Compound & Space group & System & Theory & Remark & Result \\
\hline
Cu$_2$NiSn & Pm & -1% strain applied along the [100] axis & MACE-MPA-0 (machine-learned potential) & - & E$_{strained}$ − E$_{unstrained}$ 0.504 meV atom⁻¹; uniaxial normal stress (compression negative) -1.171 GPa \\
CsCl-type rubidium bromide & Pm$\bar{3}$m & +2.25% uniaxial deformation along [110], cell otherwise fixed & r2SCAN meta-GGA & - & E$_{strained}$ − E$_{unstrained}$ 1.450 meV atom⁻¹; uniaxial normal stress (compression negative) 0.604 GPa \\
GeSi$_5$ & C2/m & -1.5% strain applied along the [001] axis & GGA-PBE & - & E$_{strained}$ − E$_{unstrained}$ 2.877 meV atom⁻¹; uniaxial normal stress (compression negative) -2.957 GPa \\
CdZnS$_2$ & R3m & -2.4% uniaxial deformation along [0001], cell otherwise fixed & PET-OMat-S (machine-learned potential) & - & E$_{strained}$ − E$_{unstrained}$ 4.779 meV atom⁻¹; uniaxial normal stress (compression negative) -2.774 GPa \\
AgAsO$_2$ & C2 & +1.5% uniaxial deformation along [001], cell otherwise fixed & GGA-PBEsol & - & E$_{strained}$ − E$_{unstrained}$ 0.582 meV atom⁻¹; uniaxial normal stress (compression negative) 1.046 GPa \\
MgCu2SnTe4 & I-4 & -1% uniaxial strain along [001] & GGA-PBEsol & - & E$_{strained}$ − E$_{unstrained}$ 0.300 meV atom⁻¹; uniaxial normal stress (compression negative) -0.304 GPa \\
Ga$_4$AlP$_2$As$_3$ & R3m & (0001)-plane biaxial strain: -2.25% & GFN1-xTB (tight binding) & - & E$_{strained}$ − E$_{unstrained}$ 10.28 meV atom⁻¹; average in-plane normal stress (+ tensile, − compressive) -3.340 GPa \\
galena (lead sulfide) & - & -1.5% strain applied along the [001] axis & DFT-LDA & - & E$_{strained}$ − E$_{unstrained}$ 2.964 meV atom⁻¹; uniaxial normal stress (compression negative) -2.509 GPa \\
Sr$_4$Bi$_3$ & I$\bar{4}$3d & +2.4% strain applied along the [111] axis & GGA-PBE & - & E$_{strained}$ − E$_{unstrained}$ 1.725 meV atom⁻¹; uniaxial normal stress (compression negative) 0.630 GPa \\
In$_2$WO$_6$ & P4$_2$/mnm & (001)-plane biaxial strain: -1% & PET-MAD-S 1.6 (machine-learned potential) & - & E$_{strained}$ − E$_{unstrained}$ 2.405 meV atom⁻¹; average in-plane normal stress (+ tensile, − compressive) -3.189 GPa \\
Cu2SnS3 & Cc & +2% biaxial strain in the (001) plane & GGA-PBEsol & - & E$_{strained}$ − E$_{unstrained}$ 6.473 meV atom⁻¹; average in-plane normal stress (+ tensile, − compressive) 2.729 GPa \\
SnPbSi$_2$Ge$_4$ & Fmm2 & (001)-plane biaxial strain: -3% & GFN1-xTB (tight binding) & - & E$_{strained}$ − E$_{unstrained}$ 12.90 meV atom⁻¹; average in-plane normal stress (+ tensile, − compressive) -2.577 GPa \\
CaF2-type cobalt disilicide & - & (111)-plane biaxial strain: -1% & r2SCAN meta-GGA & doubtful & E$_{strained}$ − E$_{unstrained}$ 2.940 meV atom⁻¹ \\
CdAl$_4$O$_7$ & C2/c & -1.2% strain applied along the [100] axis & GGA-PBEsol & - & E$_{strained}$ − E$_{unstrained}$ 0.735 meV atom⁻¹; uniaxial normal stress (compression negative) -1.462 GPa \\
stannite Cu2MnSnS4 & I-42m & -1.5% uniaxial strain along [100] & MACE-MPA-0 (machine-learned potential) & - & E$_{strained}$ − E$_{unstrained}$ 0.447 meV atom⁻¹; uniaxial normal stress (compression negative) -0.452 GPa \\
BaAg2GeS4 & I-42m & +3% biaxial strain in the (001) plane, other dimensions held & PET-OMat-S+D3(BJ) (machine-learned potential) & - & E$_{strained}$ − E$_{unstrained}$ 17.39 meV atom⁻¹; average in-plane normal stress (+ tensile, − compressive) 3.687 GPa \\